Calculated properties

compound  system  theory  remark  result
single F atom inserted into amorphous WSi2  in one cell, at the highest saddle of the easiest endless path, with nearby atoms Si 1.76, Si 1.98, W 2.45 Å away  r²SCAN  a learned potential made the glass; no mode is imaginary here, as the unstable one also moves the host  wavenumber of the lowest of three localised fluorine modes in a rigid host 95 cm^-1; second-highest of the three vibrational frequencies of F in the frozen host 269 cm^-1; ω_max of the three F vibrational modes in the frozen-host approximation 347 cm^-1
F absorbed interstitially just beneath the CoAl(110) surface with Al/Co termination  F coverage of 1.5 atoms/nm², most favorable site 2.15 to 4.3 Å beneath the surface  rev-vdW-DF2  -  wavenumber ν̃ of the lowest of three localised fluorine vibrations in a static lattice 195 cm^-1; F vibrational frequency (second highest of three modes, frozen lattice) 253 cm^-1; F vib. freq. (fixed host, max. of 3 modes) 577 cm^-1
atomic F adsorbate on the IrAl (110) facet terminated by both Al and Ir  9.8 F/nm² adlayer (5 per cell), weakest-bound atom in its most stable position, in the presence of the other adatoms  rev-vdW-DF2  the layer reconstructs the surface, and other reconstructions may be lower  wavenumber ν̃ of the lowest of three localised fluorine vibrations in a static lattice 91 cm^-1; F vibrational frequency (second highest of three modes, frozen lattice) 195 cm^-1; F vib. freq. (fixed host, max. of 3 modes) 446 cm^-1
an extra F atom in amorphous Ti35Si22N43  in one cell, at the highest saddle of the easiest endless path, with nearby atoms Si 1.76, Ti 1.98, N 2.30 Å away  r²SCAN  a learned potential made the glass; no mode is imaginary here, as the unstable one also moves the host  wavenumber of the lowest of three localised fluorine modes in a rigid host 163 cm^-1; second-highest of the three vibrational frequencies of F in the frozen host 356 cm^-1; ω_max of the three F vibrational modes in the frozen-host approximation 488 cm^-1
single F atom inserted into amorphous Ru50Ta50  in one cell, at the highest saddle of the easiest endless path, with nearby atoms Ta 2.09, Ta 2.18, Ta 2.18, Ru 2.20 Å away  r²SCAN  a learned potential made the glass; no mode is imaginary here, as the unstable one also moves the host  wavenumber of the lowest of three localised fluorine modes in a rigid host 224 cm^-1; second-highest of the three vibrational frequencies of F in the frozen host 337 cm^-1; ω_max of the three F vibrational modes in the frozen-host approximation 468 cm^-1